Calculated properties

Si_i in alpha-aluminum oxide [R-3c] (in the lowest form on its migration path) was studied in r2SCAN (remark: not checked against measurements), where its relaxation volume in charge state 0 equals 28.1 Å^3.
Li_i in low quartz (silica) (in its lowest form at each charge) was studied in DD-r2SCAN (remark: not checked against measurements), where its defect relaxation volume in charge state +1 at EF = E_VBM equals 4.1 Å^3, its Ω_rel for q = +1 with EF at the conduction-band minimum equals 24.7 Å^3, its change in formation energy per unit tensile biaxial strain in the (001) plane for charge state +1 with the Fermi level at the valence band maximum equals -24 meV/%, its strain derivative of the defect formation energy for uniaxial stress along [100] (tensile strain positive), charge state +1, EF at the VBM, minimum over defect orientations equals -16 meV/% and its maximum strain derivative of the defect formation energy over orientations, uniaxial tension along [100], charge state +1, Fermi level at the VBM equals -7 meV/%.
Within r2SCAN, Pt_Si in 4H-silicon carbide (in its lowest form at each charge) (remark: not checked against measurements) is found to have a defect relaxation volume in charge state +1 at EF = E_VBM of 6.3 Å^3, an Ω_rel for q = +1 with EF at the conduction-band minimum of 6.7 Å^3, a change in formation energy per unit tensile biaxial strain in the (001) plane for charge state +1 with the Fermi level at the valence band maximum of -132 meV/% and a ∂E_form/∂ε for [100] uniaxial loading with free lateral relaxation, tensile strain positive, charge +1, Fermi energy at the VBM of -53 meV/%.
Within r2SCAN, the F_i-As_Si complex in diamond cubic silicon (in its lowest form at each charge) (remark: the pair may not be bound) is found to have a defect relaxation volume in charge state +2 at EF = E_VBM of 15.9 Å^3, an Ω_rel for q = +2 with EF at the conduction-band minimum of 10.2 Å^3, a lowest (most negative or least positive) strain derivative of the formation energy among defect orientations, (001) biaxial tension, charge state +2, Fermi level at the valence band maximum of -123 meV/%, a maximum dE_f/dε over defect orientations for biaxial tensile strain in the (001) plane, q = +2, EF at the VBM of -121 meV/%, a strain derivative of the defect formation energy for uniaxial stress along [110] (tensile strain positive), charge state +2, EF at the VBM, minimum over defect orientations of -100 meV/% and a maximum strain derivative of the defect formation energy over orientations, uniaxial tension along [110], charge state +2, Fermi level at the VBM of -13 meV/%.
Within r2SCAN, the Vac_O-Al_Zr complex in monoclinic zirconium dioxide [P21/c] (in its lowest form at each charge) (remark: not checked against measurements) is found to have a defect relaxation volume in charge state +1 at EF = E_VBM of -3.4 Å^3, an Ω_rel for q = +1 with EF at the conduction-band minimum of -3.3 Å^3, a change in formation energy per unit tensile biaxial strain in the (001) plane for charge state +1 with the Fermi level at the valence band maximum of 162 meV/% and a ∂E_form/∂ε for [100] uniaxial loading with free lateral relaxation, tensile strain positive, charge +1, Fermi energy at the VBM of 34 meV/%.
Within r2SCAN, Mg on Hf's site in HfZrO4 [Pc] (an ordered alloy, in its lowest form at each charge) (remark: not checked against measurements) is found to have a defect relaxation volume in charge state -1 at EF = E_VBM of 1.1 Å^3 and an Ω_rel for q = -1 with EF at the conduction-band minimum of -1.0 Å^3.
H_i in Ag (silver) [Fm-3m] (most stable site, H next to 6 Ag) was studied in r2SCAN (remark: rough, from a coarse k-mesh), where its relaxation volume equals 0.6 Å^3.
Ru_i in polar orthorhombic hafnia [Pca21] (in the lowest form on its migration path) was studied in PBEsol (remark: a rival form or path lies close; not checked against measurements), where its defect relaxation volume in charge state +2 at EF = E_VBM equals 18.7 Å^3 and its Ω_rel for q = +2 with EF at the conduction-band minimum equals 22.4 Å^3.
The Vac_O-Sn_Ga complex in beta-gallium(III) oxide [C2/m] (in its lowest form at each charge) was studied in HSE06 (remark: not checked against measurements), where its defect relaxation volume in charge state +1 at EF = E_VBM equals 2.0 Å^3, its Ω_rel for q = +1 with EF at the conduction-band minimum equals 9.4 Å^3, its change in formation energy per unit tensile biaxial strain in the (001) plane for charge state +1 with the Fermi level at the valence band maximum equals -54 meV/% and its ∂E_form/∂ε for [100] uniaxial loading with free lateral relaxation, tensile strain positive, charge +1, Fermi energy at the VBM equals 21 meV/%.
Ta_Si in zinc-blende SiGe (an ordered alloy, in its lowest form at each charge) was studied in HSE06 (remark: not checked against measurements), where its relaxation volume in charge state 0 equals 11.0 Å^3, its minimum dE_f/dε over defect orientations for biaxial tensile strain in the (001) plane, charge state 0 equals -92 meV/%, its (dE_f/dε_∥)_max over orientations, (001) biaxial strain, tension positive, q = 0 equals -44 meV/%, its rate of change of the formation energy with uniaxial-stress tensile strain along [110], q = 0, lowest value over orientations equals -44 meV/% and its dE_f/dε for uniaxial stress ∥ [110] (ε > 0 in tension, q = 0, max. over orientations) equals -21 meV/%.
Within r2SCAN, F on N's site next to F on N's site in wurtzite GaN [P63mc] (in its lowest form at each charge) (remark: not checked against measurements) is found to have a defect relaxation volume in charge state +2 at EF = E_VBM of 11.6 Å^3, an Ω_rel for q = +2 with EF at the conduction-band minimum of 23.0 Å^3, a change in formation energy per unit tensile biaxial strain in the (001) plane for charge state +2 with the Fermi level at the valence band maximum of -300 meV/%, a strain derivative of the defect formation energy for uniaxial stress along [100] (tensile strain positive), charge state +2, EF at the VBM, minimum over defect orientations of -183 meV/% and a maximum strain derivative of the defect formation energy over orientations, uniaxial tension along [100], charge state +2, Fermi level at the VBM of -58 meV/%.
Within RPBE, Nb on Ti's site in rock-salt TiN [Fm-3m] (remark: not checked against measurements) is found to have a relaxation volume of 2.7 Å^3, a slope of the defect formation energy versus biaxial strain in the (001) plane (tensile positive) of -67 meV/% and a ∂E_form/∂ε for [100] uniaxial loading with free lateral relaxation, tensile strain positive of -27 meV/%.
Within DD-r2SCAN, the N_O-F_O complex in B1 magnesium oxide (in its lowest form at each charge) (remark: the pair may not be bound; not checked against measurements) is found to have a defect relaxation volume in charge state +2 at EF = E_VBM of 7.6 Å^3 and an Ω_rel for q = +2 with EF at the conduction-band minimum of 28.3 Å^3.
Within HSE06, Y_In in cubic indium(III) oxide (in its lowest form at each charge) (remark: not checked against measurements) is found to have a relaxation volume in charge state 0 of 4.6 Å^3, a minimum dE_f/dε over defect orientations for biaxial tensile strain in the (001) plane, charge state 0 of -57 meV/%, a (dE_f/dε_∥)_max over orientations, (001) biaxial strain, tension positive, q = 0 of -45 meV/%, a rate of change of the formation energy with uniaxial-stress tensile strain along [110], q = 0, lowest value over orientations of -32 meV/% and a dE_f/dε for uniaxial stress ∥ [110] (ε > 0 in tension, q = 0, max. over orientations) of 2 meV/%.
Within HSE06, Zr_Y in C-type yttria (in its lowest form at each charge) (remark: not checked against measurements) is found to have a relaxation volume in charge state 0 of -4.9 Å^3.
Within HSE06, Mo_Al in wurtzite aluminum nitride [P63mc] (in its lowest form at each charge) (remark: the spin is unsure; not checked against measurements) is found to have a relaxation volume in charge state 0 of 5.4 Å^3, a biaxial strain coefficient of the formation energy, (001) plane, tensile strain positive, charge state q = 0 of -191 meV/%, a rate of change of the formation energy with uniaxial-stress tensile strain along [100], q = 0, lowest value over orientations of -83 meV/% and a dE_f/dε for uniaxial stress ∥ [100] (ε > 0 in tension, q = 0, max. over orientations) of -60 meV/%.